[PBEsol] Al6TiW (#12): N(E) within ~0.2 eV of EF = 0.238 states/eV per atom
[r2SCAN] Hf3In4PbTe4 (#6): N(E) within ~0.4 eV of EF = 0.451 states/eV per atom
[LDA] Al5As4InP2 (#156): effective mass of electrons = 0.34 m₀
[vdW-DF-cx] AgGaS2 (P-4m2), on the lattice of AgGaSe2: c33 = 52.51 GPa, c44 = 20.70 GPa, Poisson's ratio (Hill) = 0.239, polycrystalline longitudinal elastic wave velocity vl = 3.642 km/s, S-wave velocity of the polycrystalline material = 2.132 km/s, Debye temperature (elastic) = 240.4 K; vs measured: unstrained AgGaS2 (I-42d): Poisson's ratio = 0.37, Debye temperature = 255 K (single crystal)
[r2SCAN] NiGe2 (Cmce): mean atomic volume = 14.8 A^3/atom
[PBEsol] NbTa2W8 (#12), at 6 GPa: N(E) within ~0.4 eV of EF = 0.413 states/eV per atom
[PBEsol] Ge7Si (#115), +1% uniaxial strain along [100] (remark: doubtful: the gap is so narrow that the bands may be crossed or inverted): computed energy gap = 0.06 eV
[LAK] LiAu2F6 (P321): N(E) within ~0.2 eV of EF = 0.364 states/eV per atom
[SevenNet-l3i5 (machine-learned potential)] CuGaO6Si2 (#146), +1% biaxial strain in the (0001) plane: mean atomic volume = 9.2 A^3/atom
[rev-vdW-DF2] Cd4SnS4Te (R3m): mean atomic volume = 23.2 A^3/atom
[PBEsol] InLu5N6 (#12): lowest zone-centre optic mode frequency (negative when imaginary) = 94.58 1/cm
[r2SCAN] RbRhS2 (#166): Voigt–Reuss–Hill shear modulus = 39.37 GPa, Young's modulus (Voigt–Reuss–Hill average) = 99.77 GPa, c11 = 149.9 GPa, c12 = 44.39 GPa, c13 = 42.02 GPa
[r2SCAN] Al3Nb2Pt (#166): N(E) within ~0.2 eV of EF = 0.436 states/eV per atom
[rev-vdW-DF2] As3Hf8Ni4P (#8), -0.75% biaxial strain in the (001) plane: N(E) within ~0.4 eV of EF = 0.631 states/eV per atom
[r2SCAN] WIr2 (C2/m): ΔHf = -0.23 eV atom⁻¹
[revM06] C8H26Al2N4 (#2), at 3 GPa: computed energy gap = 6.94 eV
[PET-OMat-S+D3(BJ) (machine-learned potential)] PbH3Br (Cmc21), at 7.5 GPa: mean atomic volume = 14.3 A^3/atom
[r2SCAN] CCl2N2Sr2 (#164) (remark: doubtful): hole eff. mass (directional harmonic avg.) = 3.141 m₀
[r2SCAN+D3(BJ)] AsGaO3 (#160) (remark: without LO-TO splitting): highest phonon wavenumber at q = 0 (without LO–TO splitting) = 779 1/cm
[PBEsol] Ga2Al3O8 (C2/m), -0.5% uniaxial strain along [100]: N(E) within ~0.4 eV of EF = 0.382 states/eV per atom, ΔE vs. the undeformed cell = 0.162 meV per atom, σ (uniaxial, tension positive) = -0.941 GPa
[TASK] O2Si (#14), -1.5% biaxial strain in the (100) plane: hole eff. mass (directional harmonic avg.) = 2.460 m₀
[r2SCAN+rVV10] Mo2S8TaTi (#187): N(E) within ~0.4 eV of EF = 0.289 states/eV per atom
[MACE-MPA-0 (machine-learned potential)] CoIrSi (#194): mean atomic volume = 12.2 A^3/atom
[HSE06] vacancy-ordered double perovskite Br6Rb2Se, +1.2% uniaxial strain along [111] (remark: doubtful): effective mass of electrons = 0.42 m₀